First-principles data

When $\mathrm{Vac_{Mo}}^{0}$ (site 1 of 3) in NbW$_{6}$Mo$_{5}$ (Immm, No. 71) (24-atom host supercell, chemical potentials taken from the elemental phases) is calculated with r2SCAN+SOC (remark: doubtful: it includes the strain energy of another functional's geometry), the defect formation enthalpy ΔH$_{f}$ is 4.16 eV.

We ran r2SCAN meta-GGA on $\mathrm{Vac_{N}}^{0}$ (site 3 of 5) in Ta$_{3}$W$_{2}$N$_{5}$ (Amm2, No. 38) (50-atom host supercell, chemical potentials taken from the elemental phases) and found that its defect formation enthalpy ΔH$_{f}$ is 2.76 eV.